## TlNdS2 (R-3m)
r²SCAN+rVV10 results
electron mass (in the ab plane): 0.60 m_e
electron mass (along c): 6.3 m_e

## RbEr2Cu3S5 (Cmcm)
r²SCAN results
formation energy: -1.5 eV/atom

## Y2Ag2Zn3 (C2/m)
r²SCAN results
mean Bader basin volume (Y): 16.8 Å³
mean Bader basin volume (Ag): 24.6 Å³
mean Bader basin volume (Zn): 18.6 Å³

## SrMg2In9 (P4/mmm)
r²SCAN results
interband ε2 (3 eV): 6.7
interband ε2 (5 eV): 1.7

## CaFePN (P4/nmm)
r²SCAN results
elastic constant (C11): 230 GPa
elastic constant (C12): 102 GPa
elastic constant (C13): 75.9 GPa
elastic constant (C33): 253 GPa
elastic constant (C44): 79.7 GPa
elastic constant (C66): 100 GPa

## CaRu3O12 (R3c)
HSE06 results
sizes of the largest moments within atomic spheres (Ru): 0.26 μB
sizes of the largest moments within atomic spheres (O): 0.10 μB

## Ba2ZrWO6 (I4/mmm)
r²SCAN+U results
formation energy: -3.2 eV/atom

## BaCaTe2 (Pmmn)
r²SCAN+rVV10 results
mean Bader charge (Ba): 1.39 e
mean Bader charge (Ca): 1.50 e
mean Bader charge (Te): -1.44 e

## Sc2WRh5B2 (P4/mbm)
r²SCAN results
plasma frequency: 3.96 eV
rms Fermi velocity: 3.73 ×10⁵ m/s
resistivity times mean free path: 12.4 ×10⁻¹⁶ Ω m²
lowest plasma frequency: 2.20 eV
highest plasma frequency: 6.12 eV
resistivity times mean free path along best axis: 5.49 ×10⁻¹⁶ Ω m²

## MgPt2Al (Fm-3m)
r²SCAN results
states at Fermi level with spin-orbit coupling: 0.39 per eV per atom
cohesive energy with spin-orbit coupling: 4.83 eV/atom

## YMgZn (P6_3/mmc)
r²SCAN results
states at the Fermi level: 0.58 per eV per atom

## Sr4RhO6 (R-3c)
r²SCAN results
electron mass (in the ab plane): 5.5 m_e
electron mass (along c): 5.3 m_e